Calculated properties

DFT (PBEsol) run on LiIrGa2 (space group Fm-3m), (110) surface, 8.5 Å film finished: work function Φ = 4.36 eV
PBE+D3(BJ) run on MoSTe (space group No. 160), nanosheet, 5-layer-thick film (remark: doubtful) finished: work function Φ = 3.33 eV
DFT (PBEsol) run on FeB-type TiSi (001) surface (space group No. 62), 10.0 Å thick film finished: work function Φ = 4.13 eV
DFT (PBEsol) run on δ′-Ti2N (110) surface (space group No. 141), 4.4 Å thick film finished: work function Φ = 3.33 eV
DFT (r2SCAN) run on ZrN (10-10) surface (space group No. 194), 11.0 Å thick film finished: work function Φ = 3.61 eV [experimental value: ZrN (Fm-3m): work function 3.9 eV]
DFT (PBEsol) run on B2 MgLi (110) surface, 4.8 Å thick film finished: work function Φ = 3.24 eV
DFT (PBEsol) run on HfWO4 (100) surface (space group No. 65), 13.5 Å thick film finished: work function Φ = 4.75 eV
DFT (PBE) run on WO2, P at the O position (P_{O}) in a sheet, P doping level: 7.14% (remark: doubtful) finished: work function Φ = 6.78 eV
r²SCAN+D3(BJ) run on SnSTe (space group No. 156), nanosheet, 2-layer-thick film finished: work function Φ = 5.69 eV
DFT (PBE) run on L10 NiCu (space group P4/mmm), (110) surface, 14.0 Å film finished: work function Φ = 4.64 eV
DFT-LDA run on GeC5 (11-20) surface (space group No. 156), 6.9 Å thick film finished: work function Φ = 5.01 eV
PW91 run on 4H hexagonal Ag (0001) surface, 4.7 Å thick film finished: work function Φ = 4.46 eV [experimental value: Ag (phase not stated): work function 4.3 eV (average of many determinations)]